Calculated properties

Formula; System; Method; Remark; E(0/-1) − E_V, with E_V of Si [eV]; CTL (0/-1) depth below the Si CBM [eV]; Thermodynamic transition level ε(0/-1) relative to the valence band maximum of amorphous SiO2 [eV]; Thermodynamic transition level (0/-1), energy below the conduction band minimum of amorphous SiO2 [eV]
interstitial H near the interface of nitrided SiO2 on Si(110); 9.4 Å into the Si from interface 1, bonded to 2 Si at charge +1, bonded to 1 Si at charge -1; DFT-HSE06; "one site in one model; a metastable level; its depth differs with its charge; this method missed its lab check"; 0.69; 0.44; 4.16; 3.31